First-principles data

RPBE//r2SCAN+rVV10 gives the reaction O-SiHCl2* + H2O2 → O-SiCl2(OH)* + H2O (oxidant's insertion; following O-H* + SiHCl3 → O-SiHCl2* + HCl; the grafted Si is bonded to one O of the surface) on (101) face of α-cristobalite (SiO₂) bearing 4.9 single silanols (≡Si–OH) per square nanometre (cell area 1.63 nm²) (remark: not checked against measurements; a lower path may exist) an activation barrier (from the adsorbed state) of 0.98 eV, a transition-state energy (relative to the separated reactants) of 0.69 eV, a reverse barrier (from the adsorbed products) of 5.13 eV and an overall barrier (largest rise from any state to a later one, desorption included) of 1.10 eV. r2SCAN predicts that Si on Zr's site next to Ta on Zr's site in monoclinic ZrO2 [P21/c] (charge -1) has a Bader charge of O (one atom 3.1 Å from the defect's centre) of -1.29 e, a Bader charge of O (one atom 3.2 Å from the defect's centre) of -1.47 e, a Bader charge of O (one atom 3.3 Å from the defect's centre) of -1.30 e, a Bader charge of O (one atom 3.4 Å from the defect's centre) of -1.47 e, a Bader charge of O (one atom 3.5 Å from the defect's centre) of -1.28 e and a Bader charge of O (one atom 3.7 Å from the defect's centre) of -1.28 e. r2SCAN on HSE06 geometries gives a Pt substitutional on Si in 4H-SiC (4H polytype, charge -1, spin 3/2, on the hexagonal site of Si, about C3v symmetry, nucleus: Si with 4 C at 1.84 to 1.90 Å, 3.09 Å from the atom with the most spin, mean of 6 alike) a net spin on the atom (in its Voronoi cell) of 0.030 electrons. PBEsol predicts that the band of the C-C stretch of CH3 bonded to C (mixed with the Si-N stretch of NH bonded to Hf and Si; N-C stretch of CH2 bonded to C and N; the lower in wavenumber of 2 such; one mode per cell) at the reacting site before the step N-Hf(NH2)(NEtMe)2* + NH3 → N-Hf(NH2)2(NEtMe)* + HNEtMe (earlier: Hf(NEtMe)4 binds at N-H and loses NEtMe as HNEtMe, then NH3 replaces the grafted group's NEtMe with NH2, releasing HNEtMe) on β-Si₃N₄(0001) (NH₂: 6.0 nm⁻², NH: 6.0 nm⁻²) (1.5 nm² surface cell) (remark: not checked against measurements; rough, from few k-points) has an infrared intensity (per cell, summed over both in-plane directions) of 51 km/mol. RPBE//rev-vdW-DF2 predicts that the dissociation of adsorbed H₂O into adsorbed OH and H on N(CH₃)₂-precovered Mo(110) (4.5 N(CH₃)₂ per nm²) (supercell area of 1.12 nm²) (remark: not checked against measurements) has a reaction energy (each species adsorbed separately) of -1.07 eV. PBE0-D3(BJ) on r2SCAN+rVV10 geometries predicts that the reaction Zr-O + H2 → Zr-H + H-O of one molecule with one Zr-O bond in amorphous Zr2Al2O7 (at one 2.16 Å bond picked as typical, with the attacked Zr bonded to 6 O, and the leaving O to 1 Al and 2 Zr at angles of 117° and 125° to the bond) (remark: a learned potential made the glass; the attacked bond doesn't fully break) has a theoretical gap of the cell at Γ (at the transition state) of 5.71 eV and a theoretical gap of the cell at Γ (in the product) of 5.96 eV. ωB97M-V/C-PCM//B3LYP-D4 predicts that aqueous Si-N bond cleavage of SiF₂-NH in the SiF₂NH(SiH₂NH)₃ ring (silicon nitride cluster model) by HF with H₃O⁺ (reactants plus 3 explicit H2O, preformed etchant complex conc. 1 M, associative mechanism) (remark: this method missed its lab check; another path, with a much lower barrier, may be taken instead; ωB97M-V's Si-N barriers are far below those from measured etch rates) has a Gibbs energy barrier at 25 °C (largest rise from the reactants or any minimum reached first) of 40.7 kJ/mol and a log10 of the Eyring rate per bond in s⁻¹ (25 °C, 1 mol/L of preassociated etchant) of 5.7. r2SCAN predicts that interstitial In near the a-SiO₂/a-InGaZnO₄ interface (model 2) (3.7 Å into the amorphous SiO2 from interface 2, bonded to 4 O at charge +3, bonded to 1 O at charge +1, Fermi level at the VBM of amorphous InGaZnO4, against tetragonal In) (remark: one site in one model; not checked against measurements) has a formation energy (charge +1) of -2.43 eV. RPBE//rev-vdW-DF2 gives the reaction Rh(hfac)(CO)2* + O* → Rh(hfac)(CO)* + CO2* on Rh(211) precovered with 5.6 O per nm² (1.78 nm² cell, hfac: hexafluoroacetylacetonate) (remark: the layer rearranges into a higher form than its reference, and a lower one may exist; the barrier may be too high, as the path starts above the reactants' lowest state; the barrier may be too low, as DFT didn't follow the whole path) an activation barrier from the separately adsorbed reactants of 2.32 eV. HSE06 on r2SCAN geometries predicts that an O atom (bonded to 3 In and 1 Zn at 2.02 to 2.33 Å) in amorphous In-Ga-Zn-O (In:Ga:Zn = 10:1:1) (defect-free, melt-quenched sample 5) (remark: such values missed their lab check; a learned potential made the glass) has a quadrupole coupling C_Q of ¹⁷O of 2.40 MHz. r2SCAN gives an ordered alloy with Al on 1 of 16 Ge sites in Ge [Fd3̄m] (modeled as electrically neutral Ge₁₅Al in a F4̄3m cell) (remark: good to about 1 Å³) a volume change per Al atom (from the pure host) of 2.6 Å³. HSE06 on r2SCAN+rVV10 geometries gives polar orthorhombic (space group No. 29) HfO₂ co-substituted with La (12.5% of cation sites) and Si (6.25% of cation sites) plus compensating O-site vacancies (3.12% of O sites) (fully relaxed at zero stress, one Hf₂₆La₄Si₂O₆₂ special quasirandom structure, uniform switching path that exchanges the polar and spacer layers) (remark: not checked against measurements; probably an upper bound) a switching barrier of 43.4 meV per formula unit. rev-vdW-DF2 predicts that an ordered monolayer of the phosphonic acid C12H24F3O3P (R-PO(OH)2 → RPO3H* + ½ H2, R = 12,12,12-trifluorododecyl) on clean (110) facet of NiAl (grafting density 3.46 molecules/nm², 2 per simulation cell) (remark: this kind of calculation missed its lab check; such changes were mostly too negative) has a change in work function on coating of -0.55 eV. transition-state theory on RPBE//r2SCAN+rVV10 gives the reaction C3H8(g) → CH(CH3)2* + H* (dissociative adsorption; CH(CH3)2 goes to the Al atom and H to the N atom) at two bonded surface atoms (bare Al and bare N) on bare AlN(101̄0) surface (1.23 nm² supercell) (remark: r2SCAN+rVV10 missed its lab check on barriers) a log10 of the rate of crossing the barrier in s⁻¹ (from the gas at 1 Torr, per free site, 1100 °C) of -1.8, a log10 of the rate of crossing the barrier in s⁻¹ (from the gas at 1 Torr, per free site, 1350 °C) of -1.1 and a log10 of the rate of crossing the barrier in s⁻¹ (from the gas at 1 Torr, per free site, 1600 °C) of -0.5. r2SCAN predicts that the H–Ta complex (Hᵢ–Ta_Hf) in ordered Hf₀.₅Zr₀.₅O₂ [Pc] (total magnetic moment 1 μB for q = +1 and 0 μB for q = 0, metastable configuration at q = +1) (remark: one charge is never the lowest (negative U); one vibration describes it poorly; from an extrapolated curve; such barriers missed their lab check, and real ones can be far lower) has a classical capture barrier from the configuration-coordinate curves (electron capture at charge +1) of 0.15 eV and a Marcus capture barrier (electron capture at charge +1) of 0.00 eV. rev-vdW-DF2 predicts that CN adsorbed on Al/Cu-terminated η2-CuAl(001) (axes b < c < a) (remark: this method missed its lab check) has a formation energy (against CH4(g), NH3(g) and H2(g)) of 1.90 eV.